## amorphous InGaZnO4 (cooled at 270 K/ps), O atom (bonded to 2 In and 1 Zn; 3.78 Å from the defect) at interstitial H (charge +1; as a hydroxyl; nearest metals Ga at 2.3 Å, Zn at 2.5 Å, Zn at 2.6 Å, Ga at 2.6 Å and Zn at 2.8 Å)
DFT (r2SCAN) results
remark: such values missed their lab check; a learned potential made the glass; includes a lasting rearrangement of the glass
quadrupole coupling C_Q of ¹⁷O: 3.71 MHz
field-gradient asymmetry η: 0.29